At the r2SCAN+rVV10 level, Ca6Cu14MgZn2Ag (R3m) (remark: doubtful: it includes the strain energy of another functional's geometry) shows an excess enthalpy over a mechanical mixture of R-3m Ca3Cu7MgZn and R-3m Ca3Cu7ZnAg of -1.760 meV/atom.